Calculated properties

LAK on r2SCAN geometries predicts that an In atom (bonded to 6 O; 3.71 Å from the defect) at an O vacancy (charge +2; the missing O was bonded to 2 In and 2 Zn; nearest metals Zn at 2.1 Å, In at 2.3 Å, Zn at 2.5 Å, In at 3.0 Å and In at 3.6 Å) in In-Zn-O in the amorphous phase (In:Zn at. ratio 1:1) (remark: such values missed their lab check, which had only other elements; a learned potential made the glass; includes a lasting rearrangement of the glass) has a ¹¹⁵In NQCC (C_Q) of 154 MHz.